Calculated properties

According to LDA, 2H-Te2W has a shear modulus (Hill average) of 39.86 GPa, a Young's modulus (Hill average) of 92.75 GPa, an elastic constant C11 of 151.4 GPa, an elastic constant C12 of 27.49 GPa and an elastic constant C13 of 13.87 GPa. As measured, Te2W (Pmn21) has a Young's modulus of 149.1 GPa (monolayer).